DFT results

gallium zinc oxide (amorphous, 1 Ga per 1 Zn), O atom (bonded to 2 Ga and 1 Zn; 3.16 Å from the defect) at an O vacancy (charge +2; the missing O was bonded to 2 Ga and 1 Zn; nearest metals Zn at 2.5 Å, Ga at 2.9 Å, Ga at 2.9 Å, Zn at 2.9 Å and Ga at 3.1 Å); LAK on r2SCAN geometries (remark: such values missed their lab check; a learned potential made the glass; includes a lasting rearrangement of the glass); nuclear quadrupole coupling constant C_Q of ¹⁷O 4.90 MHz
reaction Ni(CO)4* → Ni(CO)3* + CO* on Ni-terminated δ-Ni2Si(100) (axes b < a < c) precovered with 22.9 Ni per nm², surface cell area 1.05 nm²; harmonic transition-state theory on rev-vdW-DF2 (remark: this method missed its lab check on clean surfaces' barriers; may be too fast, as any rise to the separated fragments isn't counted); log10 of the reaction probability per gas-surface collision at 300 °C 0.0
AlN, nitrogen-boron pair (Nᵢ–B_Al), charge 0, spin 1/2, about Cs symmetry, nucleus: N with 1 N at 1.36 Å and 3 Al at 1.88 to 1.94 Å, 1.36 Å from the atom with the most spin; HSE06; ¹⁴N HFC principal value A_ii (lowest in magnitude) -8.10 MHz; ¹⁴N principal hyperfine coupling constant (middle by magnitude) -8.79 MHz; largest-magnitude principal component of the nitrogen-14 hyperfine interaction 32.1 MHz; core polarisation term of the ¹⁴N isotropic HFCC -12.7 MHz
clean MgO(100) surface, one impact of a neutral 35 eV Ar atom, 0° incidence, targeted 0.1 Å from the highest atom, which is O, passing 0.09 Å from O level with the top and 0.10 Å from Mg 2.1 Å under the top, 0 K slab; r2SCAN molecular dynamics (remark: the total energy wasn't well conserved; one trajectory, not a mean); maximum Mg recoil energy in the slab 13.46 eV; maximum O recoil energy in the slab 9.76 eV
m-HfO₂, hydrogen-strontium pair (Hᵢ–Sr_Hf), charge 0, spin 1/2, about C1 symmetry, nucleus: O with 2 Hf at 2.03 to 2.10 Å, 1 O at 2.08 Å and 1 Sr at 2.36 Å, with the most spin; PBEsol on HSE06 geometries (remark: this charge is never the stable one); ¹⁷O isotropic hyperfine coupling constant -36.8 MHz; ¹⁷O anisotropic hfi parameter (A∥ − a)/2 -75.9 MHz; oxygen-17 quadrupole coupling constant (QCC) -7.17 MHz; atomic spin population (Voronoi partitioning) 0.480 electrons
As-vacancy defect near the interface of pseudomorphically strained In₀.₅Al₀.₅As on In₀.₅Ga₀.₅As(001), depth in In₀.₅Al₀.₅As = 8.1 Å relative to interface 2, first-shell neighbours 2×Al, 2×In; r2SCAN (remark: one site in one model; includes a wider rearrangement of the stack; the same calculation in HSE06 missed its lab check); Hubbard U of the defect level, U_eff, with q = -1 as the middle charge state 0.56 eV
an O vacancy near the interface of amorphous La2O3 on amorphous HfO2, 0.5 Å into the amorphous La2O3 from interface 1, total charge +2, reaction: among the atoms of H in the O vacancy + H on a nearby anion, a step that breaks La-O, La-O, La-O, La-O, La-H, Hf-O, Hf-H and O-H and forms La-H, La-O, La-O, La-O, La-H, La-H, O-H, Hf-O and Hf-H; r2SCAN (remark: one path at one site in one model; a more direct path may be much lower; may include a change elsewhere in the stack; the reactants have a lower arrangement; only H's modes are counted; not checked against measurements); ZPE(TS) − ZPE(initial state), H isotope -0.110 eV; zero-point energy contribution to the forward reaction barrier for deuterium -0.078 eV; ZPE correction to the reverse activation energy (H) -0.108 eV; ZPVE correction to the reverse reaction barrier with D -0.077 eV; reaction ZPE change, products minus reactants, with ¹H -0.001 eV; ZPE correction to the reaction energy (D) -0.001 eV
hexagonal Ru (P6₃/mmc, No. 194), pair of substitutional Ti and S atoms on the Ru sublattice, 96-site supercell, pair separation 3.26 Å, lattice-site separation 3.79 Å, 4 common host neighbors; PBEsol on rescaled r2SCAN geometries (remark: the same calculation in r2SCAN missed its lab check on indium's pairs in Cu and Ag; may not be converged with the k-mesh); binding energy E_b (positive values indicate an attractive interaction) 0.015 eV
non-crystalline In–Ga–Zn oxide with [In]:[Ga]:[Zn] = 3:2:1, Ga atom (bonded to 4 O at 1.80 to 1.91 Å), pristine structure from quench run 8; r2SCAN (remark: such values missed their lab check; a learned potential made the glass); C_Q(⁷¹Ga) 20.7 MHz; asymmetry parameter η of the electric field gradient tensor 0.47
Se_N substitutional at a three-Ga-backed N dangling-bond site near a SiO₂/polar-face GaN interface, depth 1.0 Å in the GaN, N-polar (0001̄) face against SiO₂, interface 2; HISS (remark: one site in one model; not checked against measurements); passivation reaction energy (negative if exothermic) exchanging atoms with trigonal Se and N2 molecules (Fermi level at mid-gap of GaN) -0.99 eV
Zr(NEtMe)4 adsorbed on bare GaN(10-10), undissociated, 0.55 molecules/nm²; r2SCAN+rVV10 (remark: partly dissociated, with a bond stretched by over 18%); net atoms-in-molecules (Bader) charge on the adsorbate 0.14 e; vacuum level shift ΔE_vac due to adsorption -1.02 eV
gallium zinc oxide (amorphous, 1 Ga per 5 Zn), Zn atom (bonded to 4 O; 3.90 Å from the defect) at interstitial H (charge -1; as H on metal; nearest metals Zn at 1.6 Å, Ga at 2.6 Å, Zn at 2.7 Å, Zn at 3.0 Å and Ga at 3.0 Å); r2SCAN (remark: not checked against measurements; a learned potential made the glass; usually not the lowest form at this charge; includes a lasting rearrangement of the glass; without the cell's charged background, about 0.2 eV higher per unit of positive charge; with the core hole its sign may differ); initial-state ΔBE(Zn 1s) vs. the Zn mean in the defect-free film -0.17 eV; initial-state Zn 1s core-level binding energy shift relative to the same atom in the defect-free structure -0.06 eV
the reaction MoCp2Cl2* → Mo(cyclo[CCHCHCHCH])CpCl2* + H* on Mo(110) precovered with 14.3 Al per nm², 1.75 nm² cell; rev-vdW-DF2; d(C–H) at the transition state for the bond being cleaved 1.33 Å; magnitude of the TS imaginary frequency with the slab atoms held fixed 310 cm^-1; net charge on the adsorbate at the saddle point (Bader partitioning) -1.70 e; ΔZPE‡ (forward) -0.17 eV
gas-phase reaction MoOCl4 + Si(OCH3)(OSiH3)3 → Mo(OSi(OSiH3)3)(CH3O)Cl4, second reactant: a molecular model of a methoxy group; surface modeled: silica; ωB97M-V//ωB97X-D3(BJ) (remark: not checked against measurements); enthalpy of reaction at 298 K -11.5 kJ/mol; ΔG_rxn (100 °C, 1 bar) 68.7 kJ/mol; ΔG_rxn (200 °C, 1 bar) 90.1 kJ/mol; ΔG_rxn (300 °C, 1 bar) 111.3 kJ/mol; ΔG_rxn (400 °C, 1 bar) 132.3 kJ/mol
non-crystalline In–Ga–Zn oxide with [In]:[Ga]:[Zn] = 1:3:6, O atom (neighbours Ga at 1.84 Å (which has 4 O), Zn at 1.84 Å (3 O), Ga at 1.87 Å (4 O); 3.2 Å from the defect) at an O vacancy (charge +2; the missing O was bonded to 2 Ga and 1 Zn; nearest metals Ga at 1.8 Å, Zn at 1.9 Å, Ga at 2.7 Å, In at 3.1 Å and Zn at 3.1 Å); LAK on r2SCAN geometries (remark: such values missed their lab check; a learned potential made the glass); nuclear quadrupole coupling constant C_Q of ¹⁷O 5.20 MHz; asymmetry parameter η of the electric field gradient tensor 0.56
reaction Rh(EtCp)(chd)* → Rh(chd)* + (EtCp)* on Rh(111) precovered with 7.6 O per nm², 1.57 nm² cell, chd: 1,3-cyclohexadiene; harmonic transition-state theory on r2SCAN+rVV10//rev-vdW-DF2 (remark: the same calculation in rev-vdW-DF2 missed its lab check on clean surfaces' barriers; the energy of spin polarization is rev-vdW-DF2's; the layer rearranges into a lower form than its reference; includes a transfer of charge that depends on the cell, and is probably overstated; the layer has a lower arrangement that the search missed; counts from the reactant's rearranged layer; the top may be too high, as its layer is in a higher form than the reactant's; the search may have missed a lower arrangement of the layer; DFT didn't follow the whole path; the slab's lower magnetic state isn't used; may be too fast, as any rise to the separated fragments isn't counted); log10 k_f(200 °C) in s⁻¹ -0.8; log10 k_f(300 °C) in s⁻¹ 1.4; log10 k_f(400 °C) in s⁻¹ 2.9
amorphous Ga₂O₃, Ga atom (bonded to 4 O; 3.89 Å from the defect) at interstitial H (charge -1; as a hydroxyl; nearest metals Ga at 2.4 Å, Ga at 2.6 Å, Ga at 2.8 Å, Ga at 2.8 Å and Ga at 2.9 Å); LAK on r2SCAN geometries (remark: such values missed their lab check; a learned potential made the glass; metals trap two of the electrons); C_Q(⁷¹Ga) -20.7 MHz
GaAs(110) with OH singly bound to each top Ga and H singly bound to each top As, etch step *Ga + *OH + HF(g) + NH3(g) → *Ga-F + H2O(g) + NH3(g) (HF turning OH into H2O, with NH3 as the proton's relay), 1.35 nm² surface cell; transition-state theory on HSE06-D3(BJ)//r2SCAN+rVV10 (remark: not checked against measurements; a lower path may exist; the products lie above the transition state; the surface is metastable, as it has a lower form); log10 k (k in s⁻¹) at 25 °C, starting from the adsorbed state 7.3; log10 k (k in s⁻¹) at 250 °C, starting from the adsorbed state 9.2; log10 k (k in s⁻¹) at 600 °C, starting from the adsorbed state 10.3
second intermediate in the aqueous cleavage of the Si-N bond of Si(NHSiH3)(NH2)2-NHSiH3 (a cluster model of silicon nitride) by HF2⁻ with NH4⁺, 3 further explicit waters, etchant at 1 mol/L, its parts already together, associative path; at this point: adduct; B3LYP-D4/C-PCM; d(Si–N) for the bond to the leaving group 1.721 Å; new Si–F bond length 1.725 Å; angle between the newly bound group and the leaving group at the reaction center 91 deg
β-Si₃N₄(0001) (6.0 NH₂/nm², 6.0 NH/nm²), C atom (in a molecule with no bond to the surface; bonded to O and Co; one of 6 alike) of intact adsorbed dicobalt hexacarbonyl tert-butylacetylene, coverage = 0.67/nm2; r2SCAN+rVV10; length of the C–O bond 1.14 Å; length of the C–Co bond 1.78 Å; Δz above the uppermost heavy atom of the adsorbate-free surface 3.1 Å
one hydrogen atom on suspended monolayer 1H-MoS₂ with a single top-side sulfur vacancy, deposited from below, where it comes to rest; r2SCAN+rVV10; calculated HOMO–LUMO gap at the Γ point in a periodic sheet of 80 atoms 0.58 eV
ZnO, vacancy-silver pair (VO–AgZn), overall spin moment 1 μB when the defect charge is +2, 0 μB when it is +1; HISS (remark: this method missed its lab check); double donor level (2+/+) above E_v 0.59 eV; double donor level (2+/+) below E_c 2.87 eV
gas-phase proton-transfer reaction Hf(NH₂)I₃ + NH₃ → Hf(NH₂)₂I₂ + HI; PW6B95-D3(BJ)//ωB97X-D3(BJ) (remark: the same calculation in ωB97M-V missed its lab check on activation energies; the saddle lies below the separated products); enthalpy of activation at 298 K (singlet pathway, from separated reactants) 62.6 kJ/mol
rutile TiO₂–SiO₂ with (101) superlattice ordering, period of 3 + 1 cation planes, zero-stress cell, P21/c symmetry, axes of the ideal rutile cell, single domain, constant strain, T = 0 K; PBEsol (remark: the same calculation in r2SCAN+rVV10 missed its lab check; undoped rutile TiO2 comes out much too soft); Tr(ε_static)/3 124; out-of-plane static dielectric constant 98.6; static dielectric constant along a 117; total (electronic + ionic) dielectric constant along b 149; static dielectric tensor component ε_cc 107